Mo6WV5 (Immm) / DFT (r2SCAN) / plasma frequency 7.10 eV / vF,rms 7.29 ×10⁵ m/s / resistivity–mean free path product (ρλ) 7.46 ×10⁻¹⁶ Ω m² / lowest free-carrier plasma energy 6.59 eV / maximum plasma frequency 7.51 eV / resistivity × MFP along the best axis 6.77 ×10⁻¹⁶ Ω m²